monoclinic GaSCl (P2$_{1}$/m) / HSE06+D3 / average volume per atom 25.9 Å³ per atom
V4GaGe (P4/mmm), +2% biaxial strain in the (001) plane, other dimensions held / r²SCAN / calculated bandgap 0.00 eV
Co7Al (Fm-3m), +1.5% uniaxial strain along [001] / OFR2 / magnetic moment per atom 1.31 μB per atom
tetragonal SrRh$_{2}$B$_{2}$N (I4/mmm), 5 GPa / rev-vdW-DF2 / average volume per atom 12.2 Å³ per atom
tetragonal Rh$_{3}$CuAl$_{4}$ (P4/mmm) / LDA (remark: doubtful: it includes the strain energy of another functional's geometry) / formation energy from the elements -0.89 eV atom⁻¹
triclinic Au$_{2}$Al$_{2}$SeS$_{3}$ (P1) / PBEsol+D3 / hole conductivity effective mass (directional harmonic mean) 0.482 m0
wurtzite ZnSe (P63mc), -0.5% uniaxial strain along [11-20] / Stillinger-Weber (force field) / strain-induced change in total energy 0.132 meV per atom / σ (uniaxial, tension positive) -0.316 GPa
monoclinic Cu$_{2}$SnO$_{2}$ (C2/c) / HISS / CBM effective mass 0.35 m0